First-principles data

NaBaSrO6I [R3]; GGA-PBEsol; theoretical density: 4.411 g/cm³; nearest-neighbor distance averaged over all atoms: 2.093 angstrom; lattice parameter along the a axis: 5.955 angstrom; c-axis lattice parameter: 17.32 angstrom; mean distance between the sodium site and the 9 closest atoms: 2.855 angstrom
PbPO2Br [I4mm]; r²SCAN; theoretical density: 6.592 g/cm³; nearest-neighbor distance averaged over all atoms: 2.268 angstrom; lattice parameter along the a axis: 3.597 angstrom; c-axis lattice parameter: 13.63 angstrom; mean distance between the phosphorus site and the 4 closest atoms: 1.911 angstrom